First-principles data

hexagonal InGaO3 [P63/mmc] | r2SCAN | E_form: -2.0 eV/atom